When phosphorus ingress at the Al/Sc-terminated (111) face of Al3Sc (1.1 P/nm², most stable site at depth ≤ 2.15 Å → most stable site at 2.15–4.3 Å depth) is calculated with BEEF-vdW on rescaled rev-vdW-DF2 geometries (remark: not checked against measurements; a host atom moved far off its site; metastable, as a structure with a displaced host atom lies over 1 eV lower; the saddle leads to a state with a displaced host atom; not the effective barrier, as the route passes a lower minimum that would trap the atom), the saddle-point energy relative to the initial site, ZPE not included is 1.12 eV. We ran rev-vdW-DF2 on inward diffusion of H at the TiN(100) surface (7 H adatoms per cell (9.8 per nm²), the least tightly bound one going from its lowest-energy absorbed state up to 2.15 Å deep to the lowest-energy one 2.15–4.3 Å deep, the rest staying on the surface) (remark: not checked against measurements; metastable, as a structure with two adatoms bonded lies lower; not the effective barrier, as the route passes a lower minimum that would trap the atom) and found that its saddle-point energy relative to the initial site, ZPE not included is 1.45 eV. When oxygen outdiffusion at the platinum (111) surface (O coverage 14.8 nm⁻² (7 per cell), least strongly bound atom, lowest-energy site at depth 2.15–4.3 Å → lowest-energy subsurface site at depth ≤ 2.15 Å, others stay on the surface) is calculated with RPBE on rescaled rev-vdW-DF2 geometries (remark: not checked against measurements; metastable, as a structure with a displaced host atom lies lower; the saddle leads to a state with a displaced host atom; not the effective barrier, as the route passes a lower minimum that would trap the atom), the saddle-point energy relative to the initial site, ZPE not included is 0.48 eV. When outward diffusion of F at the N-terminated ε-TaN(10-11) surface (least strongly bound atom of the F adlayer (4.8 nm⁻², 4 per cell), from its lowest-energy site within 2.15 Å below the surface to its lowest-energy adsorption site, other adatoms remaining on the surface) is calculated with BEEF-vdW on rescaled rev-vdW-DF2 geometries (remark: not checked against measurements; metastable, as a structure with a displaced host atom lies lower; the saddle leads to a state with a displaced host atom; not the effective barrier, as the route passes a lower minimum that would trap the atom), the saddle-point energy relative to the initial site, ZPE not included is 0.39 eV. We ran rev-vdW-DF2 on F out-diffusion at the Si-terminated C54-TiSi2(111) surface (axes a < b < c, the most weakly bound atom of an adsorbed layer of 4.4 F atoms/nm² (3 per cell), with the others left on the surface, from its most stable site up to 2.15 Å deep to that on the surface) (remark: not checked against measurements; the clean surface is partly reconstructed; a lower route may have been missed; the saddle leads to a state with another adatom moved; not the effective barrier, as the route passes a lower minimum that would trap the atom) and found that its saddle-point energy relative to the initial site, ZPE not included is 0.02 eV. When inward hopping of N at the Si termination of ZrSi2(021) (axes c < a < b, 1.6 N atoms/nm², from its most stable site up to 2.58 Å deep to that 2.58 to 5.16 Å deep) is calculated with rev-vdW-DF2 (remark: not checked against measurements; a host atom moved far off its site; not the effective barrier, as the route passes a lower minimum that would trap the atom), the saddle-point energy relative to the initial site, ZPE not included is 1.55 eV. We ran rev-vdW-DF2 on inward hopping of H at the Sc termination of ScSi(010) (axes c < a < b, the most weakly bound atom of an adsorbed layer of 10.3 H atoms/nm² (6 per cell), with the others left on the surface, from its most stable site up to 2.15 Å deep to that 2.15 to 4.3 Å deep) (remark: not checked against measurements; not the effective barrier, as the route passes a lower minimum that would trap the atom) and found that its saddle-point energy relative to the initial site, ZPE not included is 0.18 eV. When outward diffusion of Si at the Al-terminated Al3Ti(110) surface (1.4 Si atoms/nm², from its most stable site up to 2.15 Å deep to that on the surface) is calculated with r2SCAN+rVV10 on rescaled rev-vdW-DF2 geometries (remark: not checked against measurements; metastable, as a structure with a displaced host atom lies over 1 eV lower; the saddle leads to a state with a displaced host atom; not the effective barrier, as the route passes a lower minimum that would trap the atom), the saddle-point energy relative to the initial site, ZPE not included is 0.21 eV.